[HSE06+D3] VOF3 (Cmc21), sheet, 1 monolayer: valence band maximum below the vacuum level = 11.47 eV
[r2SCAN meta-GGA] Cd6SSe5 (P31m), (10-10) facet, slab thickness = 6.4 Å: valence band maximum below the vacuum level = 6.13 eV
[DFT (PBEsol)] Sn2BiSbSe5 (Cm), (010) facet, slab thickness = 11.7 Å: valence band maximum below the vacuum level = 4.50 eV
[DFT-LDA] La2SbTe3 (P4/nmm), (100) facet, slab thickness = 8.8 Å: valence band maximum below the vacuum level = 4.84 eV
[r2SCAN+SOC] half-Heusler TiIrAs, (110) facet, slab thickness = 10.4 Å: valence band maximum below the vacuum level = 4.23 eV
[rev-vdW-DF2] Sn4Ge4Se5Te3 (Pm), sheet, 1 monolayer (remark: doubtful): valence band maximum below the vacuum level = 4.38 eV
[DFT-LDA] Te2As2Se, sheet: valence band maximum below the vacuum level = 5.04 eV
[GAM] NaLiTe (Pnma), (010) surface, 4.6 Å film: valence band maximum below the vacuum level = 4.06 eV
[DFT (PBEsol)] NaAlSe2 (C2/c), (010) facet, slab thickness = 13.2 Å: valence band maximum below the vacuum level = 5.93 eV
[HISS] SrPtO3 (R-3), (11-20) facet, slab thickness = 11.1 Å: valence band maximum below the vacuum level = 6.16 eV
[DFT-LDA] BeHgS2 (R3m), (11-20) facet, slab thickness = 3.7 Å: valence band maximum below the vacuum level = 6.37 eV
[HSE06 hybrid DFT] ScInN2 (Pmc21), (010) facet, slab thickness = 6.1 Å: valence band maximum below the vacuum level = 5.77 eV
[vdW-DF2] GaAlS3 (Pnma), (010) surface, 3.6 Å film: valence band maximum below the vacuum level = 6.84 eV
[r2SCAN meta-GGA] perovskite ScCrO3, (001) facet, slab thickness = 10.0 Å (remark: not the ground state): valence band maximum below the vacuum level = 4.87 eV
[HISS+SOC] In3BiSe (P21/m), (010) facet, slab thickness = 8.9 Å: valence band maximum below the vacuum level = 4.51 eV
[rVV10] AsP3 (Pm), sheet, thickness of 3 layers (remark: doubtful): valence band maximum below the vacuum level = 4.83 eV
[r2SCAN meta-GGA] RbScGeBr6 (P312), (11-20) facet, slab thickness = 10.5 Å: valence band maximum below the vacuum level = 6.47 eV
[r2SCAN meta-GGA] BaZnO2 (Pna21), (100) facet, slab thickness = 9.5 Å: valence band maximum below the vacuum level = 2.66 eV
[HSE06+D3] CuGeO3 (C2/m), sheet, 2 layers (remark: not the ground state): valence band maximum below the vacuum level = 8.19 eV
[r2SCAN+D3(BJ)-ATM] Sr2P2O7 (C2/m), (110) facet, slab thickness = 11.4 Å: valence band maximum below the vacuum level = 5.96 eV
[r2SCAN meta-GGA] Sn2S3, sheet: valence band maximum below the vacuum level = 5.91 eV
[optB88-vdW] SnPt2Se6 (P-31m), sheet, 1 layer: valence band maximum below the vacuum level = 5.98 eV
[sX-LDA] CaY2As2 (P4/mbm), (100) facet, slab thickness = 7.8 Å (remark: doubtful: this k-mesh is coarse for a metal): valence band maximum below the vacuum level = 3.60 eV
[HSE03] PbMn2Br6, chlorine-on-bromine substitution (Cl_Br) (next to 3 Mn) in a sheet, substitution level 1/18: valence band maximum below the vacuum level = 7.33 eV